Calculated properties

NiSiP₂ [P1̄] / GGA-PBE / volume: 15.2 Å³/atom
BaPb₄WO₈ [P4̄n2] / r²SCAN / energy of formation: -1.90 eV/atom
CaTa₂N₂ [R3̄m] / r²SCAN / density: 10.65 g/cm³ / energy above competing phases: -18 meV/atom / cohesive energy: 6.74 eV/atom / states at Fermi level: 0.17 per eV per atom
GaTiTaO₆ [P4₂nm] / HSE / net moment: 0.00 μB/atom